* Lu$_2$ScAlO$_6$ in P2$_1$/c, #14: DFT-r2SCAN atomic volume 10.9 A^3/atom
* BaTa3O8 in Cmmm: DFT-r2SCAN atomic volume 13.2 A^3/atom
* Ca$_7$(CN$_2$)$_3$F$_8$ in R$\bar{3}$m, #166: r²SCANh atomic volume 14.0 A^3/atom
* KSbO$_2$ in C2/c, #15: r²SCAN+rVV10 atomic volume 18.1 A^3/atom
* NaInBi in P4/nmm, #129: r²SCAN+rVV10 atomic volume 32.5 A^3/atom
* LiSr$_2$Al(CN$_2$)$_4$ in Pbcn, #60: r²SCANh atomic volume 13.0 A^3/atom
* PbZrTiSnO$_6$ in R3m, #160: DFT-r2SCAN atomic volume 13.6 A^3/atom
* ReB in P$\bar{6}$m2, #187: DFT-PBEsol atomic volume 10.5 A^3/atom
* Ta2W3Ge2Si8 in I4/mmm: r²SCAN+rVV10 atomic volume 14.1 A^3/atom
* Sc2SnS4 in Pnma: DFT-r2SCAN atomic volume 21.6 A^3/atom
* BaLaMgTaO$_6$ in P2$_1$, #4: DFT-r2SCAN atomic volume 13.1 A^3/atom
* CaBiAlTiO$_6$ in Pc, #7: r²SCANh atomic volume 10.9 A^3/atom